compound  system  method  remark  layer-resolved density of states at EF for cation layer 1 [per eV per cation]  layer-resolved density of states at EF for cation layer 2 [per eV per cation]  layer-resolved density of states at EF for cation layer 3 [per eV per cation]  layer-resolved density of states at EF for cation layer 4 [per eV per cation]  layer-resolved density of states at EF for cation layer 5 [per eV per cation]  layer-resolved density of states at EF for cation layer 6 [per eV per cation]
(0001)-oriented wurtzite Al0.67Sc0.33N between shorted (111)-oriented platinum electrodes  8 cation planes thick, ordered alloy with zigzag chains of the rarer cation, fcc Pt strained to fit the film, abrupt single-domain model, with Ti in place of the metal of the electrode's first plane at its top interface, polarized toward the top interface, planes counted from the interface that the polarization points away from  r²SCAN+rVV10  not checked against measurements; an electrode reconstructed  0.020  0.0041  0.00041  0.00010  0.00014  0.00073